[HSEsol] GaLaTe2 [R-3m]: electronic permittivity = 10.14, lowest optical vibration at Γ = 66 cm⁻¹, highest vibration at Γ, with the longitudinal shift = 162 cm⁻¹
[r2SCANh] GaLuO4Zn [P2/m]: electronic permittivity = 3.72, lowest optical vibration at Γ = 59 cm⁻¹, highest vibration at Γ, with the longitudinal shift = 679 cm⁻¹
[r2SCANh] Ge2O6Ti [P4_2/mnm]: electronic permittivity = 4.64, lowest optical vibration at Γ = 111 cm⁻¹, highest vibration at Γ, with the longitudinal shift = 857 cm⁻¹
[HSE06, on the structure from r2SCAN+U] CrMoO7V [P-1]: electronic permittivity = 4.02
[r2SCANh] CdGaSbS [Pca21]: electronic permittivity = 8.39, lowest optical vibration at Γ = 45 cm⁻¹, highest vibration at Γ, with the longitudinal shift = 327 cm⁻¹
[DFT-r2SCAN] BiO5SrV [P-1]: electronic permittivity = 4.06, lowest optical vibration at Γ = 72 cm⁻¹, highest vibration at Γ, with the longitudinal shift = 917 cm⁻¹, lowest polar vibration = 88 cm⁻¹, static birefringence = 1.35
[DFT-r2SCAN] K2NiF4-type Ba2O4Zr: electronic permittivity = 4.15, lowest optical vibration = 82 cm⁻¹, highest vibration at Γ, with the longitudinal shift = 643 cm⁻¹
[DFT-r2SCAN] Br6CuErLi2 [C2]: electronic permittivity = 3.58
[DFT-HSE06] Dy2PbTe4 [P2/m]: electronic permittivity = 8.96, lowest optical vibration at Γ = 35 cm⁻¹, highest vibration at Γ, with the longitudinal shift = 166 cm⁻¹
[DFT-r2SCAN] CsTe3YZn [Cmcm]: electronic permittivity = 6.07
[DFT-r2SCAN] Ca3GaN3 [P6_3/m]: electronic permittivity = 5.83, lowest optical vibration at Γ = 135 cm⁻¹, highest vibration at Γ, with the longitudinal shift = 672 cm⁻¹, lowest polar vibration = 176 cm⁻¹, static birefringence = 0
[r2SCANh] GaGe2NaO6 [C2/c]: electronic permittivity = 3.16, lowest optical vibration at Γ = 94 cm⁻¹, highest vibration at Γ, with the longitudinal shift = 974 cm⁻¹
[HSE06, on the structure from r2SCAN+U] Gd2O5Zr [P2_1/c]: electronic permittivity = 4.10
[r2SCANh] dolomite-type B2CaO6Sn: electronic permittivity = 3.00, lowest optical vibration at Γ = 173 cm⁻¹, highest vibration at Γ, with the longitudinal shift = 1418 cm⁻¹
[r2SCANh] As2B3Na3O9 [P2_1/c]: electronic permittivity = 2.87, lowest optical vibration at Γ = 33 cm⁻¹, highest vibration at Γ, with the longitudinal shift = 1566 cm⁻¹
[DFT-PBEsol] Ca2InTaO6 [P21/c]: electronic permittivity = 4.57, lowest optical vibration at Γ = 81 cm⁻¹, highest vibration at Γ, with the longitudinal shift = 776 cm⁻¹, static birefringence = 1.15, lowest polar vibration = 91 cm⁻¹
[DFT-HSE06] Li2O25Ti12 [P1]: electronic permittivity = 4.39, lowest optical vibration at Γ = -44 cm⁻¹, highest vibration at Γ, with the longitudinal shift = 1022 cm⁻¹
[r2SCAN0] cubic Sc2O3 [Ia-3]: electronic permittivity = 3.76, lowest optical vibration at Γ = 173 cm⁻¹, highest vibration at Γ, with the longitudinal shift = 748 cm⁻¹ [lab value: electronic permittivity = 4 (from n squared)]
[DFT-r2SCAN] GaLa3O6 [Cmc2_1]: electronic permittivity = 4.02, lowest optical vibration at Γ = 65 cm⁻¹, highest vibration at Γ, with the longitudinal shift = 644 cm⁻¹, mean frequency of the polar vibrations = 194 cm⁻¹
[DFT-r2SCAN] HfMgO3 [R3c]: electronic permittivity = 3.84, lowest optical vibration at Γ = 160 cm⁻¹, highest vibration at Γ, with the longitudinal shift = 762 cm⁻¹, mean frequency of the polar vibrations = 277 cm⁻¹
[HSE06, on the structure from r2SCAN+U] V2O3 [C2/c]: electronic permittivity = 5.70
[DFT-r2SCAN] γ-Bi2O7Sn2: electronic permittivity = 5.39, lowest optical vibration at Γ = -77 cm⁻¹, highest vibration at Γ, with the longitudinal shift = 714 cm⁻¹
[PBE0] As2CaO6 [P-31m]: electronic permittivity = 3.19, lowest optical vibration at Γ = 189 cm⁻¹, highest vibration at Γ, with the longitudinal shift = 808 cm⁻¹
[r2SCAN0] F6Li2Pd [P4_2/mnm]: electronic permittivity = 2.55, lowest optical vibration at Γ = 55 cm⁻¹, highest vibration at Γ, with the longitudinal shift = 697 cm⁻¹
[DFT-r2SCAN] C5A3 (Al6Ca5O14): electronic permittivity = 2.92, lowest optical vibration at Γ = 68 cm⁻¹, highest vibration at Γ, with the longitudinal shift = 945 cm⁻¹
[r2SCANh] ordered Ge0.5Si0.5S2 [I-4]: electronic permittivity = 4.90, lowest optical vibration at Γ = 114 cm⁻¹, highest vibration at Γ, with the longitudinal shift = 572 cm⁻¹
[PBEsol+U, on the structure from r2SCAN] Cd3MnTe4 [Pmm2]: electronic permittivity = 8.26
[r2SCANh] O8Rb2W [R-3c]: electronic permittivity = 2.51, lowest optical vibration at Γ = 16 cm⁻¹, highest vibration at Γ, with the longitudinal shift = 957 cm⁻¹
[DFT-HSE06] BaO2Zn [P3_121]: electronic permittivity = 3.60, lowest optical vibration at Γ = 71 cm⁻¹, highest vibration at Γ, with the longitudinal shift = 629 cm⁻¹
[DFT-r2SCAN] BaF4Mg [Cmc2_1]: electronic permittivity = 2.25
[B3LYP] MgZnS2 [P-4m2]: electronic permittivity = 4.39, lowest optical vibration at Γ = 115 cm⁻¹, highest vibration at Γ, with the longitudinal shift = 410 cm⁻¹
[r2SCANh] Zn5TeSe4 [I-4m2]: electronic permittivity = 6.37, lowest optical vibration at Γ = 49 cm⁻¹, highest vibration at Γ, with the longitudinal shift = 243 cm⁻¹